Simulation summary

Compound, Symmetry, System, Functional, Remark, Result
Fr2Se, Fm-3m, -, DFT-PBEsol, -, mean electron effective mass 0.26 electron masses
MgBaAsH, P4/nmm, "(100)-oriented surface, 11.0 Å film", DFT-HSE06, -, ionization potential 4.14 eV
Sn4Pt3MnBa2, P-4m2, "neutral vacant Sn site (site 2 of 3), 30-atom cell, from the pure elements", DFT-r2SCAN, -, formation energy 1.94 eV
A15 Mo3Al, Pm-3n, "Sc substituting for Al, 1 in 8", SCAN, doubtful: it includes the strain energy of another functional's geometry, substitution energy 1.96 eV
Ni3PdSr2As4, P-4m2, "Sb on the As site (site 3 of 3), 25% Sb", r²SCAN+rVV10, -, density of states within about 0.4 eV of the Fermi level 0.563 states/eV per atom
TiV2, -, "(110) film, about 9 Å thick", DFT-PBEsol, -, density of states within about 0.2 eV of the Fermi level 1.584 states/eV per atom
Ni3Hf4P8, P-4m2, "Zr on the Hf site (10-fold site), 12.5% Zr", rMS-RPBEl, -, density of states within about 0.4 eV of the Fermi level 0.392 states/eV per atom
CdCs2AsH, P2_1/m, "(010)-oriented surface, 4.5 Å film", DFT-HSE06, -, surface energy 0.21 J/m²